Simulation summary

r²SCAN+rVV10 with the gap of HSE06, with independent particles run on As3In5S3 (space group Pmm2) finished: highest principal long-wave refractive index = 2.86, energy of the single oscillator that stands for its dispersion = 3.2 eV
DFT-HSE06 run on O7PbTi3 (space group P21/m) finished: computed band gap = 3.3 eV
DFT-r2SCAN run on Mg4PdY (space group Cmcm) finished: formation energy = -0.3 eV/atom
DFT-r2SCAN run on Mg3Hg2Se5 (space group I-4m2) finished: volume = 28 Å³/atom
anisotropic Eliashberg theory in r²SCAN run on B6Cr2V3 (space group Cmmm) finished: superconducting temperature by anisotropic Eliashberg theory in r2SCAN = 0.8 K
DFT-r2SCAN run on stannite Cu2HgSiTe4 (space group I-42m), (001) surface plane (remark: may be polar) finished: surface energy = 0.8 J/m2
DFT-r2SCAN run on B2Fe3 (space group P4/mbm) finished: formation energy = -0.3 eV/atom
r²SCANh run on LaO9Ta3 (space group Pnma) finished: computed least direct gap = 4.16 eV, computed band gap with spin-orbit coupling = 4.12 eV, density = 8.70 g/cm³, energy above competing phases = -4 meV/atom [lab value: LaO9Ta3 (perovskite): band gap 3.87 eV]
DFT-HSE06 run on Ca4N4Zr (space group P-1) finished: computed least direct gap = 2.25 eV
Boltzmann equation in the hybrid HSE06 run on wolframite-type MoNiO4 (remark: without scattering by spins) finished: ratio of the best direction's lattice thermal conductivity to the worst's at 300 K by the Boltzmann equation in HSE06 = 2.18, lattice thermal conductivity in its worst direction at 300 K by the Boltzmann equation in HSE06 = 4.43 W/(m K), mean lattice thermal conductivity at 300 K by the Boltzmann equation in HSE06 = 6.72 W/(m K)
r²SCAN+DMFT at 600 K with a fixed double counting run on L10 GaMn finished: resistivity's change with a tenth of the assumed scattering rate = 2 %, paramagnet's power factor at 600 K by DMFT = 0.0 μW/(cm K²), paramagnet's electronic thermal conductivity at 600 K by DMFT = 8.1 W/(m K)
Boltzmann equation in r²SCAN run on YAlO3 (space group Pnma) finished: share of the lattice thermal conductivity that is tunnelling between modes at 300 K by the Boltzmann equation in r2SCAN = 5.00 %, ratio of the best direction's lattice thermal conductivity to the worst's at 300 K by the Boltzmann equation in r2SCAN = 1.26, lattice thermal conductivity in its worst direction at 300 K by the Boltzmann equation in r2SCAN = 9.74 W/(m K), mean width of the phonons, as a share of their frequency, at 300 K by the Boltzmann equation in r2SCAN = 1.50 %, mean lattice thermal conductivity in r2SCAN at 300 K = 11.3 W/(m K) [lab value: thermal conductivity 11 W/(m K) (orthorhombic, single crystal, 300 K, undoped)]
DFT-r2SCAN run on HLaMgSn (space group P4/nmm) finished: computed band gap = 0.0 eV
DFT-r2SCAN run on In2Mg2Pd (space group I4/mmm), (001) surface plane finished: work function = 4.2 eV
DFT-r2SCAN run on Nd2Pt8Si (space group Amm2), (160) surface finished: surface energy = 1.6 J/m2
DFT-r2SCAN run on GeSiTi (space group Cmcm) finished: formation energy = -0.4 eV/atom